Calculated properties

r2SCAN predicts that TiCoGe (#189) has a bulk modulus of 168 GPa. r2SCAN gives ZrSc2CsSbTe3 (No. 160) a bulk modulus of 45 GPa. r2SCAN predicts that ZrTiSi3Se (Cmcm) has a bulk modulus of 76 GPa. r2SCAN predicts that ordered Zr$_3$Ge$_{0.5}$Si$_{0.5}$ (#81) has a bulk modulus of 115 GPa. r2SCAN+rVV10 gives Ge$_{15}$P$_8$Te$_3$Se (#223) a bulk modulus of 84 GPa. r2SCAN predicts that ZnAl$_3$GeN$_5$ (#20) has a bulk modulus of 203 GPa. r2SCAN predicts that Hg$_4$Hf$_5$N$_4$ (#166) has a bulk modulus of 117 GPa. r2SCAN gives ScNiAl (#189) a bulk modulus of 117 GPa. r2SCAN+rVV10 predicts that Au7Be4AgO16 (C2/m, monoclinic) has a bulk modulus of 140 GPa. r2SCAN predicts that Mg6SeS5 (C2/m) has a bulk modulus of 77 GPa. r2SCAN+rVV10 gives SnTcSb$_{10}$As$_{12}$Te$_{36}$ (#6) a bulk modulus of 26 GPa. r2SCAN gives BaAsO3 (P21/c) a bulk modulus of 35 GPa.